Task: estimate the r2SCAN result for PtRu (space group R3̄m, rhombohedral).
Answer: Debye temperature Θ_D from the average sound velocity 407.2 K

Q: What does r2SCAN give for La₄Au₃Ge (space group Pmm2, orthorhombic)?
A: The Debye temperature Θ_D from the average sound velocity is 157.9 K.

Q: What does PBEsol give for CdMgO2 (space group Cmc21)?
A: The Debye temperature Θ_D from the average sound velocity is 366.5 K.

Task: estimate the PBEsol result for Ti4CdAg (space group Pmmn).
Answer: Debye temperature Θ_D from the average sound velocity 323.6 K